Formula & Space group & System & Functional & Remark & Result \\
\hline
Cd2Hg5Te7 & I-4m2 & neutral Cd vacancy, 28-atom cell & HISS & doubtful: the moment doesn't fit the electron count, so bands are partly filled on this k-mesh & computed maximum gap around the Fermi energy 0.385 eV; computed highest occupied to lowest unoccupied eigenvalue gap 0.000 eV; net magnetic moment of the simulation cell (spin only) 0.750 μ_B; maximum site-projected spin moment 0.229 μ_B \\
LaCO & C2/m & (010) surface, 7.9 Å film & r²SCAN+D4 & - & ionisation energy 4.7 eV \\